{"compound": "a-SiO2 (4.1 OH/nm²)", "system": "tricarbonyl(trimethylenemethane)ruthenium adsorbed on a full inhibitor layer of 1,3-dimethylimidazol-2-ylidene (bound by IMe + H* → C5H9N2*; 0.7 per nm²), A = 1.45 nm² per cell", "method": "transition-state theory on optB88-vdW//r2SCAN+rVV10", "remark": "not checked against measurements; one patch of a glass that a learned potential made; the slab has a lower form; with estimated vibrations", "Arrhenius activation energy Ea,des for desorption of the intact molecule, T = 250 °C [eV]": 0.79, "base-10 logarithm of the rate constant for desorption of the intact molecule in s⁻¹ at 150 °C": 8.2, "base-10 logarithm of the rate constant for desorption of the intact molecule in s⁻¹ at 250 °C": 10.0, "base-10 logarithm of the rate constant for desorption of the intact molecule in s⁻¹ at 350 °C": 11.2}
{"compound": "a-Al2O3 (7.2 OH/nm²)", "system": "tricarbonyl(cycloheptatriene)molybdenum adsorbed on a full inhibitor layer of bis(dimethylamino)dimethylsilane (bound by SiMe2(NMe2)2 + H* → SiC4H12N* + C2H7N; 1.8 per nm²), less one molecule per cell,, A = 1.11 nm² per cell", "method": "transition-state theory on HSE06-D3(BJ)//r2SCAN+rVV10", "remark": "not checked against measurements; one patch of a glass that a learned potential made; the slab has a lower form; with estimated vibrations", "Arrhenius activation energy Ea,des for desorption of the intact molecule, T = 250 °C [eV]": 1.08, "base-10 logarithm of the rate constant for desorption of the intact molecule in s⁻¹ at 150 °C": 6.4, "base-10 logarithm of the rate constant for desorption of the intact molecule in s⁻¹ at 250 °C": 8.9, "base-10 logarithm of the rate constant for desorption of the intact molecule in s⁻¹ at 350 °C": 10.5}
{"compound": "non-crystalline Si3N4 with 4.3 surface NH2 and 4.3 surface NH per square nanometer", "system": "Co(CO)3(NO) adsorbed, A = 1.16 nm² per cell", "method": "transition-state theory on HSE06-D3(BJ)//r2SCAN+rVV10", "remark": "not checked against measurements; its electronic state is in doubt; one patch of a glass that a learned potential made; the reference surface relaxed to a lower form; the slab has a lower form", "Arrhenius activation energy Ea,des for desorption of the intact molecule, T = 250 °C [eV]": 0.49, "base-10 logarithm of the rate constant for desorption of the intact molecule in s⁻¹ at 150 °C": 11.0, "base-10 logarithm of the rate constant for desorption of the intact molecule in s⁻¹ at 250 °C": 12.1, "base-10 logarithm of the rate constant for desorption of the intact molecule in s⁻¹ at 350 °C": 12.9}
{"compound": "bare tungsten(110)", "system": "H2 adsorbed on a full inhibitor layer of hexafluoroacetylacetone (enol) (bound by Hhfac → C5HO2F6* + ½ H2; 2.0 per nm²), A = 1.48 nm² per cell", "method": "transition-state theory on optB88-vdW//r2SCAN+rVV10", "remark": "r2SCAN+rVV10 missed its lab check on layers' densities and losses; the adsorbed molecule has a nearly broken bond", "Arrhenius activation energy Ea,des for desorption of the intact molecule, T = 250 °C [eV]": 0.38, "base-10 logarithm of the rate constant for desorption of the intact molecule in s⁻¹ at 150 °C": 10.6, "base-10 logarithm of the rate constant for desorption of the intact molecule in s⁻¹ at 250 °C": 11.5, "base-10 logarithm of the rate constant for desorption of the intact molecule in s⁻¹ at 350 °C": 12.1, "base-10 logarithm of the rate constant for desorption of the intact molecule in s⁻¹ at 450 °C": 12.5}
{"compound": "bare molybdenum(110)", "system": "MoCl5 adsorbed on a full inhibitor layer of pyridine (bound by pyridine → C5H4N* + ½ H2; 4.6 per nm²), less one molecule per cell,, A = 1.54 nm² per cell", "method": "transition-state theory on r2SCAN+rVV10", "remark": "not checked against measurements; the adsorbed precursor is ionized, so this holds only at about one per cell; with estimated vibrations", "Arrhenius activation energy Ea,des for desorption of the intact molecule, T = 400 °C [eV]": 2.44, "log₁₀ of the Arrhenius prefactor for desorption of the intact molecule, in s⁻¹, at 400 °C": 16.8, "base-10 logarithm of the rate constant for desorption of the intact molecule in s⁻¹ at 250 °C": -6.6, "base-10 logarithm of the rate constant for desorption of the intact molecule in s⁻¹ at 400 °C": -1.4, "base-10 logarithm of the rate constant for desorption of the intact molecule in s⁻¹ at 550 °C": 1.9}
{"compound": "bare ruthenium(0001)", "system": "HfCl4 adsorbed on a full inhibitor layer of acetic acid (bound by AcOH → C2H3O2* + ½ H2; 7.6 per nm²), less one molecule per cell,, A = 1.57 nm² per cell", "method": "transition-state theory on r2SCAN+rVV10", "remark": "not checked against measurements; the inhibitors move aside, over an unknown barrier; with estimated vibrations", "Arrhenius activation energy Ea,des for desorption of the intact molecule, T = 250 °C [eV]": 1.25, "log₁₀ of the Arrhenius prefactor for desorption of the intact molecule, in s⁻¹, at 250 °C": 17.6, "base-10 logarithm of the rate constant for desorption of the intact molecule in s⁻¹ at 150 °C": 2.7, "base-10 logarithm of the rate constant for desorption of the intact molecule in s⁻¹ at 250 °C": 5.5, "base-10 logarithm of the rate constant for desorption of the intact molecule in s⁻¹ at 350 °C": 7.4}